We ran scalar-relativistic r2SCAN on an isolated neutral Ni–In atom pair (lowest electronic state found, relative to the separate atoms) (remark: not checked against measurements) and found that its pair potential V(r) at r = 1.3 Å is 38.36 eV, its pair potential V(r) at r = 1.4 Å is 23.64 eV, its pair potential V(r) at r = 1.5 Å is 14.22 eV, its pair potential V(r) at r = 1.6 Å is 8.208 eV, its pair potential V(r) at r = 1.8 Å is 1.911 eV and its pair potential V(r) at r = 2 Å is -0.535 eV.

When an isolated pair of neutral P and Ge atoms (lowest electronic state found, relative to the separate atoms) is calculated with scalar-relativistic CCSD(T) (remark: not checked against measurements), the pair potential V(r) at r = 0.2 Å is 9094.9 eV, the pair potential V(r) at r = 0.25 Å is 5680.2 eV, the pair potential V(r) at r = 0.3 Å is 3682.9 eV, the pair potential V(r) at r = 0.35 Å is 2481.8 eV, the pair potential V(r) at r = 0.4 Å is 1743.2 eV and the pair potential V(r) at r = 0.45 Å is 1271.3 eV.